DFT results

Formula; Symmetry; Method; Result
Zn5ZrSc2; I4/mmm; r²SCAN; "Sc 3d orbital occupancy per atom 2.3; occupied Sc 3d band centre relative to E_F -1.75 eV; Zr 4d orbital occupancy per atom 4.0; occupied Zr 4d band centre relative to E_F -2.26 eV; Zn 3d orbital occupancy per atom 9.9; occupied Zn 3d band centre relative to E_F -7.63 eV"
CeRb2Cl4F2; C2/m; r²SCAN+rVV10; "Rb 4p orbital occupancy per atom 6.0; occupied Rb 4p band centre relative to the VBM -8.21 eV; Ce 5d orbital occupancy per atom 1.4; occupied Ce 5d band centre relative to the VBM -2.32 eV; Ce 4f orbital occupancy per atom 0.9; occupied Ce 4f band centre relative to the VBM -1.38 eV"
C16H17ClN4OS; P-1; r²SCAN+rVV10; "N 2p orbital occupancy per atom 3.5; occupied N 2p band centre relative to the VBM -4.82 eV; S 3p orbital occupancy per atom 3.8; occupied S 3p band centre relative to the VBM -2.87 eV; Cl 3p orbital occupancy per atom 5.1; occupied Cl 3p band centre relative to the VBM -3.50 eV"
InAu4Zr; Cmmm; r²SCAN; "Zr 4d orbital occupancy per atom 3.1; occupied Zr 4d band centre relative to E_F -3.20 eV; Au 5d orbital occupancy per atom 9.6; occupied Au 5d band centre relative to E_F -5.32 eV; In 5s orbital occupancy per atom 1.3; occupied In 5s band centre relative to E_F -6.89 eV"
PdLaF6; Fm-3m; r²SCAN; "La 5d orbital occupancy per atom 0.9; occupied La 5d band centre relative to the VBM -4.37 eV; La 4f orbital occupancy per atom 0.2; occupied La 4f band centre relative to the VBM -3.74 eV; Pd 4d orbital occupancy per atom 7.8; occupied Pd 4d band centre relative to the VBM -3.29 eV"
Ca2CmNbO6; Pc; r²SCAN; "number of electrons in occupied 6d states per curium atom 1.2; mean energy of filled Cm 6d states referenced to the top of the valence band -2.81 eV; number of electrons in occupied 5f states per curium atom 7.1; mean energy of filled Cm 5f states referenced to the top of the valence band -0.68 eV; Nb 4d orbital occupancy per atom 2.5; occupied Nb 4d band centre relative to the VBM -3.81 eV"
PaScSr2O6; P21/c; r²SCAN; "O 2p orbital occupancy per atom 4.9; occupied O 2p band centre relative to the VBM -1.63 eV"
Ca4BiNTe; Cmcm; r²SCAN+rVV10; "Te 5s orbital occupancy per atom 1.8; occupied Te 5s band centre relative to the VBM -11.46 eV; Te 5p orbital occupancy per atom 5.3; occupied Te 5p band centre relative to the VBM -3.15 eV"
MnCrAs2; P-3m1; r²SCAN; "As 4p orbital occupancy per atom 3.9; occupied As 4p band centre relative to E_F -3.48 eV"
C11H15N3O6; P-1; r²SCAN+rVV10; "C 2p orbital occupancy per atom 2.7; occupied C 2p band centre relative to the VBM -5.16 eV; H 1s orbital occupancy per atom 0.5; occupied H 1s band centre relative to the VBM -6.47 eV; O 2p orbital occupancy per atom 4.7; occupied O 2p band centre relative to the VBM -4.01 eV"
GaBa3Ge3; Imm2; r²SCAN; "Ge 4s orbital occupancy per atom 1.5; occupied Ge 4s band centre relative to E_F -8.44 eV; Ge 4p orbital occupancy per atom 3.5; occupied Ge 4p band centre relative to E_F -2.40 eV"
KRbCs2I4; P2/m; r²SCAN+rVV10; "I 5p orbital occupancy per atom 5.8; occupied I 5p band centre relative to the VBM -0.42 eV"
C17H12O3S; P21; r²SCAN+rVV10; "S 3p orbital occupancy per atom 3.9; occupied S 3p band centre relative to the VBM -3.06 eV"
MnGeO; Cm; r²SCAN; "O 2p orbital occupancy per atom 5.1; occupied O 2p band centre relative to E_F -5.15 eV"
CuPd5Mn4; Pmmm; r²SCAN; "Mn 3d orbital occupancy per atom 5.4; occupied Mn 3d band centre relative to E_F -3.38 eV; Pd 4d orbital occupancy per atom 9.4; occupied Pd 4d band centre relative to E_F -3.22 eV; Cu 3d orbital occupancy per atom 9.8; occupied Cu 3d band centre relative to E_F -2.16 eV"
IrZnLa2O6; P21/c; r²SCAN; "Ir 5d orbital occupancy per atom 6.7; occupied Ir 5d band centre relative to the VBM -3.44 eV; O 2p orbital occupancy per atom 4.9; occupied O 2p band centre relative to the VBM -3.80 eV"